DFT results

DFT-PBEsol predicts that HgMg₃Te₂Se₂ (Cmm2, no. 35) (remark: doubtful) has an average electronic part of the relative permittivity of 6.911 and a static refractive index n(0) averaged over directions of 2.629.
DFT-PBEsol gives CuKH₂ (I4̄2d, no. 122) an average electronic part of the relative permittivity of 5.450, a static refractive index n(0) averaged over directions of 2.334 and a refractive index difference ne − no of 0.013.
DFT-PBEsol gives Be₄SbAsN₆ (Cm, no. 8) an average electronic part of the relative permittivity of 5.854 and a static refractive index n(0) averaged over directions of 2.420.
HLE16 gives TaScCa₂O₆ (Fm3̄m, no. 225) an average electronic part of the relative permittivity of 4.420, a static refractive index n(0) averaged over directions of 2.102 and a refractive index difference ne − no of 0.000.
DFT-PBEsol predicts that Al₂Ga₄As₃P₃ (C2, no. 5) (remark: doubtful) has an average electronic part of the relative permittivity of 10.89 and a static refractive index n(0) averaged over directions of 3.300.
DFT-PBEsol predicts that GaZnCuS₃ (Cm, no. 8) (remark: doubtful) has an average electronic part of the relative permittivity of 8.034 and a static refractive index n(0) averaged over directions of 2.834.
DFT-PBEsol predicts that Zr₃Lu₄O₁₂ (P1, no. 1) has an average electronic part of the relative permittivity of 4.728 and a static refractive index n(0) averaged over directions of 2.174.
DFT-r2SCAN predicts that PbCa₃Ge₂O₈ (C2, no. 5) has an average electronic part of the relative permittivity of 3.620 and a static refractive index n(0) averaged over directions of 1.903.